Computed values

Formula, Symmetry, System, Method, Result
cubic TiNbCo₆, Fm-3m, "Hᵢ⁰, supercell size: 32 atoms", DFT-r2SCAN, maximum host-atom displacement Δr_max 0.022 angstrom
monoclinic TiSnSe₄, C2/m, "two-dimensional (2D) nanosheet, 4-layer stack", DFT (LDA), vacuum work function 6.04 eV
CaPtH₄, -, "(001)-oriented slab, ~10 Å thick, indexed on the ordered crystal's axes", DFT-HSE06, E_vac − E_VBM 6.77 eV
chalcopyrite BeSiAs2, I-42d, -, MACE-MPA-0+D3(BJ) (machine-learned potential), V/N 18.7 A^3/atom